Calculated properties

BaSr₃Cd₄Bi₄S₂ (Amm2), at 1.5 GPa by DFT-r2SCAN -> maximum first-shell Sr–neighbour separation r_max 2.872 Å, volumetric change -3.456 %
Sr2MnO3 (C2/c), -1% biaxial strain in the (001) plane by DFT-r2SCAN (remark: not the ground state) -> maximum first-shell Sr–neighbour separation r_max 2.793 Å, strain component in the direction normal to (001) 0.894 %